Computed values

We ran perturbation theory (r2SCAN) on CdZn2Te3 (space group Imm2) (temperature: 900, bands: hse06, carriers: holes, doping: 19) and found that its clamped-ion permittivity ε∞ used for AMSET transport calculations is 7.8.
We ran r2SCAN on 2H-AuAlO2 (space group P6_3/mmc) and found that its average volume per atom is 11.1 Å3/atom.
When Nb9O21(AsO4) (space group I-4) is calculated with r2SCAN, the ΔEf is -2.75 eV atom⁻¹.
We ran the Bethe-Salpeter equation (on r2SCAN's bands) on Ho3ScO6 (space group R-3) and found that its Eb^BSE (lowest singlet exciton) is 0.713 eV, its singlet–triplet energy gap ΔEST is 81.5 meV, its lowest bright exciton oscillator strength for optimally polarised light is 1.4 per nm³, its total oscillator strength per unit volume of the lowest-energy bright exciton is 0.94 per nm³, its energy difference ΔE between the first non-dark singlet state and the lowest singlet state is 0.000 meV and its energy separation from S1 to the first bright excitonic state is 45 meV.
When CaTeO4 (calcium tellurate) (space group Pbcn) is calculated with Boltzmann equation in r2SCAN, the fraction of the phonon thermal conductivity carried by interband tunneling at 300 K (r2SCAN BTE) is 5.24 %, the ratio of maximum to minimum directional lattice thermal conductivity at 300 K from the Boltzmann transport equation with the r2SCAN functional is 1.83, the lattice thermal conductivity along the least conductive direction at 300 K (BTE, r2SCAN) is 4.23 W/(m·K), the mean phonon Γ/ω at 300 K (r2SCAN BTE) is 1.53 %, the average κL at 300 K (BTE, r2SCAN) is 5.64 W/(m·K) and the isotropically averaged lattice contribution to the thermal conductivity for a crystallite size of 20 nm at 300 K (DFT, r2SCAN) is 2.19 W/(m·K).
We ran Boltzmann equation in r2SCAN on MgZr4O9 (space group C2/m) and found that its fraction of the phonon thermal conductivity carried by interband tunneling at 300 K (r2SCAN BTE) is 12.18 %, its mean phonon Γ/ω at 300 K (r2SCAN BTE) is 2.52 % and its avg. lattice thermal conductivity (LTC) at 300 K with the r2SCAN meta-GGA is 6.52 W/(m·K).
We ran r2SCAN on Nb5Si2As (space group I4/mcm) and found that its ΔEf is -0.72 eV atom⁻¹.
When the (011) surface of Sc4SiTe3 (space group P2/c) is calculated with r2SCAN+rVV10, the surface energy γ is 0.87 J/m^2.
When Sr3Rh2O7 (space group I4/mmm) is calculated with r2SCAN, the average volume per atom is 13.1 Å3/atom.
We ran HSE06+D3 on beta-SeO2 (space group Pmc21) and found that its calculated band-gap energy is 5.30 eV.
We ran r2SCAN on Rh2Ge (space group Pnma) and found that its RMS Fermi velocity vF,rms is 2.38 10⁵ m/s.
We ran r2SCAN on Fe7Ga3 (space group C2/m) and found that its ΔEf is -0.11 eV atom⁻¹.
When D019 YAl3 (space group P63/mmc) is calculated with r2SCAN, the majority-minus-minority spin polarisation of the current is 0.00 %, the lowest plasma frequency ωp along any direction is 3.54 eV, the plasma frequency maximized over polarization directions is 5.78 eV, the ρλ figure of merit is 18.0 10⁻¹⁶ Ω m², the resistivity × electron MFP, best axis is 10.9 10⁻¹⁶ Ω m² and the (ρλ)_max (worst axis) is 26.6 10⁻¹⁶ Ω m².
We ran r2SCAN on TaNbC2 (space group R-3m) and found that its majority-minus-minority spin polarisation of the current is 0.00 %, its lowest plasma frequency ωp along any direction is 6.71 eV, its plasma frequency maximized over polarization directions is 7.41 eV, its ρλ figure of merit is 8.1 10⁻¹⁶ Ω m², its resistivity × electron MFP, best axis is 7.7 10⁻¹⁶ Ω m² and its (ρλ)_max (worst axis) is 9.0 10⁻¹⁶ Ω m².
When a (105) slab of CaTh4Bi5 (space group Immm) is calculated with r2SCAN, the electron work function is 3.57 eV.
When PbYCuS3 (space group Pnma) (element: Pb) is calculated with a learned potential, harmonic, on a structure that the potential relaxed and DFT didn't, the MLIP-predicted lowest ω_opt(Γ) (< 0 if imaginary) is 13 cm^-1, the ω_max(Γ) (MLIP, no LO-TO splitting) is 312 cm^-1, the lowest cell-doubling zone-boundary phonon frequency (MLIP, imaginary modes shown as negative) is 14 cm^-1, the imaginary soft-mode frequency from an ML potential (most negative value, 0 if none) is 0 cm^-1, the phonon ω_max (MLIP) is 323 cm^-1 and the mean phonon frequency ⟨ω⟩ (MLIP) is 168 cm^-1.